DFT results

diffusion of the pair of substitutional Sb and a vacancy on Si sites along the (112)[1-10] symmetric tilt grain boundary in C11b WSi2
functional: PBEsol
remark: not checked against measurements
segregation energy from the same defect in bulk WSi2 (negative if bound): -3.21 eV